{"formula": "Hf0.5Zr0.5O2 in the orthorhombic Pbcn structure with 3.12% Ba and 6.25% Ta substitution on the cation sublattice", "case": "cell and ions relaxed to zero stress, single Zr15Hf14Ta2BaO64 SQS cell", "xc": "GGA-PBEsol", "remark": "not checked against measurements", "energy referenced to the polar Pca21 structure [meV per formula unit]": 66.1}
{"formula": "amorphous SiO2 surface with 4.1 OH groups per nm²", "case": "band of the antisymmetric deformation of CH3 bonded to O (4 modes per cell) at the reacting site after the step O-H* + O-Hf(OMe)3* → (O)2Hf(OMe)2* + MeOH (earlier: Hf(OMe)4 monomer binds at O-H and loses OMe as MeOH), lateral cell size 1.5 nm²", "xc": "GGA-PBEsol", "remark": "not checked against measurements; one small patch, and a learned potential made the glass; the product may have lower forms", "out-of-plane IR intensity per cell [km/mol]": 9.1}
{"formula": "wurtzite GaN with Zn on 16.7% of the cation sites and Sn on 16.7% of the cation sites", "case": "stress-free, one quasi-random Ga32Zn8Sn8N48 cell, uniform polarization reversal through the layered hexagonal structure", "xc": "HSE06 on r2SCAN+rVV10 geometries", "remark": "not checked against measurements", "polarization switching barrier [meV per formula unit]": 392.5}
{"formula": "a-GaZnO (Ga:Zn = 2:1)", "case": "O atom (bonded to 2 Ga and 1 Zn at 1.84 to 1.96 Å) (the higher in coupling of 2 such), defect-free, melt-quenched sample 8", "xc": "r2SCAN meta-GGA", "remark": "such values missed their lab check; a learned potential made the glass", "¹⁷O QCC (C_Q) [MHz]": 5.58, "asymmetry parameter of the nuclear quadrupole interaction": 0.25}